GGA-PBE predicts that FeCuZn4 (P6/mmm) has a ρ of 7.771 g/cm3, an avg. NN distance rNN of 2.505 angstrom, a lattice parameter a of 4.201 angstrom, a unit cell dimension c of 5.326 angstrom and an avg. NN distance at the Fe site (14 neighbors) of 2.742 angstrom.
GGA-PBE predicts that RuFe3Si4 (R3) (remark: doubtful: it includes the strain energy of another functional's geometry) has an E_form of -0.44 eV atom⁻¹.
GGA-PBE predicts that Ba2LaNbSe6 (C2/m) has a hole effective mass mh* harmonically averaged over directions of 1.219 m₀.
GGA-PBEsol predicts that MgCd2Ca2HgO6 (Cm) has an avg. NN distance at the Ca site (4 neighbors) of 2.258 angstrom.